| crystal | functional | remark | 200 °C forward rate constant, log10(k/s⁻¹) | 300 °C forward rate constant, log10(k/s⁻¹) | 400 °C forward rate constant, log10(k/s⁻¹) | base-10 logarithm of the per-site reverse rate constant in s⁻¹ at 300 °C and unit coverages |
|---|---|---|---|---|---|---|
| elementary step CH2CHCH* + * → CHCHCH* + H* on Mo5Si3(110) with Si termination | harmonic transition-state theory on optB88-vdW//rev-vdW-DF2 | the same calculation in rev-vdW-DF2 missed its lab check on barriers | 4.9 | 6.4 | 7.4 | 4.5 |